{"compound": "cubic ClKO4", "method": "r2SCAN meta-GGA", "Bader partial charge averaged over K sites [e]": 0.93, "Bader partial charge averaged over Cl sites [e]": 3.29, "Bader partial charge averaged over O sites [e]": -1.05}
{"compound": "Ca3Ga4La", "space_group": "P4/mmm, No. 123", "method": "r2SCAN meta-GGA", "Bader partial charge averaged over Ca sites [e]": 1.31, "Bader partial charge averaged over La sites [e]": 1.22, "Bader partial charge averaged over Ga sites [e]": -1.29}
{"compound": "Os4TaTi5", "space_group": "P4/mmm, No. 123", "method": "r2SCAN meta-GGA", "Bader partial charge averaged over Ti sites [e]": 1.42, "Bader partial charge averaged over Ta sites [e]": -0.67, "Bader partial charge averaged over Os sites [e]": -1.60}
{"compound": "C16H16N2O4Se", "space_group": "C2/c, No. 15", "method": "r2SCAN+rVV10", "Bader partial charge averaged over C sites [e]": 0.31, "Bader partial charge averaged over H sites [e]": 0.15, "Bader partial charge averaged over O sites [e]": -1.26, "Bader partial charge averaged over N sites [e]": -1.35, "Bader partial charge averaged over Se sites [e]": 0.22}
{"compound": "C9H17B10NO", "space_group": "P-1", "method": "r2SCAN+rVV10", "Bader partial charge averaged over C sites [e]": -0.10, "Bader partial charge averaged over H sites [e]": -0.29, "Bader partial charge averaged over B sites [e]": 0.84, "Bader partial charge averaged over O sites [e]": -1.21, "Bader partial charge averaged over N sites [e]": -1.32}
{"compound": "BaNiSrZn", "space_group": "R3m, No. 160", "method": "r2SCAN+rVV10", "Bader partial charge averaged over Ba sites [e]": 0.83, "Bader partial charge averaged over Sr sites [e]": 0.84, "Bader partial charge averaged over Ni sites [e]": -1.06, "Bader partial charge averaged over Zn sites [e]": -0.61}
{"compound": "Al3La2MgPd4", "space_group": "P-4m2, No. 115", "method": "r2SCAN meta-GGA", "Bader partial charge averaged over La sites [e]": 1.55, "Bader partial charge averaged over Mg sites [e]": 1.48, "Bader partial charge averaged over Pd sites [e]": -2.11, "Bader partial charge averaged over Al sites [e]": 1.29}
{"compound": "Ca3Ga2Ni7", "space_group": "R-3m, No. 166", "method": "r2SCAN meta-GGA", "Bader partial charge averaged over Ca sites [e]": 1.30, "Bader partial charge averaged over Ni sites [e]": -0.57, "Bader partial charge averaged over Ga sites [e]": 0.05}
{"compound": "CuNa2Se2", "space_group": "Cmc21, No. 36", "method": "r2SCAN meta-GGA", "Bader partial charge averaged over Na sites [e]": 0.85, "Bader partial charge averaged over Cu sites [e]": 0.41, "Bader partial charge averaged over Se sites [e]": -1.05}
{"compound": "Ba2Ca2Mg15", "space_group": "R-3m, No. 166", "method": "r2SCAN meta-GGA", "Bader partial charge averaged over Ba sites [e]": 1.06, "Bader partial charge averaged over Ca sites [e]": 1.16, "Bader partial charge averaged over Mg sites [e]": -0.30}
{"compound": "RaPb2O2Te", "space_group": "P21/m", "method": "r2SCAN+rVV10", "Bader partial charge averaged over Ra sites [e]": 1.56, "Bader partial charge averaged over Pb sites [e]": 1.01, "Bader partial charge averaged over O sites [e]": -1.29, "Bader partial charge averaged over Te sites [e]": -1.00}
{"compound": "F24Fe3Pb8", "space_group": "P-1, No. 2", "method": "r2SCAN+U", "Bader partial charge averaged over Pb sites [e]": 1.63, "Bader partial charge averaged over Fe sites [e]": 1.96, "Bader partial charge averaged over F sites [e]": -0.79}
{"compound": "B6CrY2", "space_group": "Pbam, No. 55", "method": "r2SCAN meta-GGA", "Bader partial charge averaged over Y sites [e]": 1.70, "Bader partial charge averaged over Cr sites [e]": 0.86, "Bader partial charge averaged over B sites [e]": -0.71}
{"compound": "Ca3Fe2O7", "space_group": "Cmc21, No. 36", "method": "r2SCAN+U", "Bader partial charge averaged over Ca sites [e]": 1.60, "Bader partial charge averaged over Fe sites [e]": 1.96, "Bader partial charge averaged over O sites [e]": -1.24}
{"compound": "Ag2Pt3", "space_group": "Cm, No. 8", "method": "r2SCAN meta-GGA", "Bader partial charge averaged over Pt sites [e]": -0.15, "Bader partial charge averaged over Ag sites [e]": 0.22}
{"compound": "Mg5Pd2Sr", "space_group": "Immm, No. 71", "method": "r2SCAN meta-GGA", "Bader partial charge averaged over Sr sites [e]": 1.36, "Bader partial charge averaged over Mg sites [e]": 1.16, "Bader partial charge averaged over Pd sites [e]": -3.57}